First-principles data

Task: estimate the r2SCAN result for rhombohedral In2Ga5PSb6 [R3m] (+3.6% uniaxial strain along [0001]).
Answer: average lateral strain -0.670 %

Task: estimate the HSE06 result for Bi2O3 [P-421c] (-0.5% uniaxial strain along [110]).
Answer: average lateral strain 0.081 %

Q: What does r2SCAN give for tetragonal Pt2Si (-2% uniaxial strain along [110])?
A: The average lateral strain is 0.564 %.

Q: What does r2SCAN give for trigonal ordered Mg0.5Zn0.5MoN2 [P-3m1] (-2.4% uniaxial strain along [0001])?
A: The average lateral strain is 0.333 %.

Task: estimate the PBEsol result for tetragonal CaFe2Si2 [I4/mmm] (-2% uniaxial strain along [001]).
Answer: average lateral strain 0.791 %

Task: estimate the HSE06 result for rhombohedral ordered Mg0.5Hg0.5S0.25Se0.75 [R3m] (+1.5% uniaxial strain along [1-100]).
Answer: average lateral strain -0.509 %

Q: What does r2SCAN give for C11b Cr2Al (+1.5% uniaxial strain along [001])?
A: The average lateral strain is -0.369 %.

Q: What does r2SCAN give for tetragonal Nb3B2 [P4/mbm] (+3% uniaxial strain along [110])?
A: The average lateral strain is -0.664 %.

Task: estimate the PBEsol result for VPd5Te [P4/mmm] (+1.5% uniaxial strain along [001]).
Answer: average lateral strain -0.556 %

Q: What does r2SCAN give for Zr2WTi2C5 [R3m] (+2% uniaxial strain along [0001])?
A: The average lateral strain is -0.436 %.

Q: What does HSE06 give for geikielite (MgTiO3) (-1.5% uniaxial strain along [0001])?
A: The average lateral strain is 0.281 %.

Q: What does r2SCAN give for trigonal In3As2Sb [P-3m1] (-1.2% uniaxial strain along [0001])?
A: The average lateral strain is 0.401 %.

Q: What does r2SCAN give for MnGa2Al6 [P-62m] (-1% uniaxial strain along [0001])?
A: The average lateral strain is 0.195 %.

Q: What does rev-vdW-DF2 give for Hf2WS2Se4 [P3m1] (+2.4% uniaxial strain along [1-100])?
A: The average lateral strain is -0.527 %.

Task: estimate the r2SCAN+D3(BJ) result for trigonal SnPt2S2Se4 [P3m1] (+0.75% uniaxial strain along [0001]).
Answer: average lateral strain -0.082 %

Task: estimate the r2SCAN result for rhombohedral V3Mo2 [R-3m] (+1.5% uniaxial strain along [11-20]).
Answer: average lateral strain -0.586 %

Task: estimate the r2SCAN result for tetragonal Ba2Mg4GaSn3 [P-4m2] (+1.5% uniaxial strain along [001]).
Answer: average lateral strain -0.449 %

Task: estimate the HSE06 result for RbMg4Sb3 [P4/mmm] (+0.5% uniaxial strain along [001]).
Answer: average lateral strain -0.059 %

Q: What does r2SCAN+D3(BJ) give for trigonal WMo2TiSe8 [P3m1] (+2.4% uniaxial strain along [11-20])?
A: The average lateral strain is -0.519 %.

Q: What does r2SCAN give for hexagonal Ti4NiGaN2 [P-6m2] (-1% uniaxial strain along [1-100])?
A: The average lateral strain is 0.292 %.

Task: estimate the HSE06 result for wurtzite ZnTe (-2% uniaxial strain along [11-20]).
Answer: average lateral strain 0.524 %

Q: What does HSE06 give for Ba3Mg2Cu2As4 [P-3m1] (-1% uniaxial strain along [11-20])?
A: The average lateral strain is 0.257 %.

Q: What does r2SCAN give for V5CoSi2 [P-4m2] (+2.4% uniaxial strain along [110])?
A: The average lateral strain is -0.544 %.

Q: What does r2SCAN give for rhombohedral ordered AlP0.2As0.8 [R-3m] (+1.2% uniaxial strain along [0001])?
A: The average lateral strain is -0.329 %.

Task: estimate the r2SCAN result for W2Mo2CrN5 [P3m1] (+0.75% uniaxial strain along [0001]).
Answer: average lateral strain -0.181 %

Q: What does HSE06 give for tetragonal SrCuSF [P4/nmm] (-1.2% uniaxial strain along [001])?
A: The average lateral strain is 0.325 %.

Task: estimate the r2SCAN+D3(BJ) result for rhombohedral Te3As4 [R-3m] (+3% uniaxial strain along [0001]).
Answer: average lateral strain -0.513 %

Task: estimate the PBEsol result for tetragonal Mn2AgAl3 [P4/mmm] (-3% uniaxial strain along [001]).
Answer: average lateral strain 1.069 %

Task: estimate the r2SCAN result for tetragonal Nb8V [I4/mmm] (-0.8% uniaxial strain along [001]).
Answer: average lateral strain 0.282 %

Task: estimate the HSE06 result for tetragonal NaLiBeGeSe4 [I-4] (+0.5% uniaxial strain along [001]).
Answer: average lateral strain -0.171 %

Task: estimate the r2SCAN result for tetragonal TaRu8 [I4/mmm] (-0.5% uniaxial strain along [001]).
Answer: average lateral strain 0.168 %

Q: What does r2SCAN give for AlB2-type TiB2 [P6/mmm] (+2.4% uniaxial strain along [11-20])?
A: The average lateral strain is -0.301 %.